Simulation summary

We ran PBEsol+D3(BJ) on SiC (space group P3m1) (ε_[1-100] = -1%, uniaxial) and found that its CBM effective mass is 0.35 mₑ. When unstrained SiC (α, P63mc) is measured, the electron mass is 0.6 m_e (averaged effective mass). We ran DFT (r2SCAN) on a 2D slab of AlScCl6 (+0.75% in-plane biaxial strain) and found that its CBM effective mass is 2.11 mₑ.